DFT results

1. polar orthorhombic (Pca21) Hf0.5Zr0.5O2 with Sn on 12.5% of the cation sites, stress-free, one quasi-random Hf14Zr14Sn4O64 cell: DFT-PBEsol (remark: not checked against measurements) lattice constant a 5.257 Å, lattice constant b 5.031 Å, lattice constant c 5.064 Å
2. perovskite SrHfO3 with 1 Ga_Hf and 1 Nb_Hf substitutions in 8 formula units, lowest arrangement found, stress-free, space group P-1, pseudocubic axes a ≤ b ≤ c: DFT (LDA) (remark: not checked against measurements) lattice constant a 4.001 Å, lattice constant b 4.004 Å, lattice constant c 4.009 Å, volume per formula unit 64.23 Å³, mean bond angle at the anions that join octahedra 158.0 degrees, largest deviation of a cell angle from 90° 0.2 degrees
3. zinc-blende Al0.67Sc0.33N doped with 18.8% Mg on the cation sublattice and compensated by 6.25% vacancies on the N sublattice, stress-free, one quasi-random Al23Sc16Mg9N45 cell: DFT (LDA) (remark: not checked against measurements) lattice constant a 4.586 Å
4. Y4RuCd (space group F-43m): DFT-r2SCAN lattice constant a 13.621 Å
5. perovskite SrTiO3:Nb,N (1 Nb_Ti + 1 N_O per 4 f.u.), lowest arrangement found, stress-free, space group P4, pseudocubic axes a ≤ b ≤ c: DFT (LDA) (remark: not checked against measurements) lattice constant a 3.853 Å, lattice constant b 3.853 Å, lattice constant c 3.964 Å, volume per formula unit 58.85 Å³, mean bond angle at the anions that join octahedra 168.6 degrees
6. wurtzite AlN with Si on 4.17% of the cation sites and C on 4.17% of the anion sites, stress-free, one quasi-random Al46Si2C2N46 cell: DFT (LDA) (remark: not checked against measurements) lattice constant a 3.089 Å, lattice constant c 4.946 Å
7. rs-AlN with 33.3 cation% Y, stress-free, one quasi-random Al32Y16N48 cell: r2SCAN+rVV10 (remark: not checked against measurements) lattice constant a 4.457 Å
8. layered hexagonal (held flat) GaN with Be on 12.5% of the cation sites and compensating vacancies on 4.17% of the N sites, stress-free, one quasi-random Ga42Be6N46 cell: DFT (LDA) (remark: not checked against measurements) lattice constant a 3.255 Å, lattice constant c 4.626 Å